At the DFT-r2SCAN level, La3Au3Bi2AsH3 [R3] shows an energy of formation of -0.78 eV/atom.
According to DFT-PBEsol, BaSiO3 [P212121] (at 1.5 GPa) has a volume of 15.4 Å³/atom.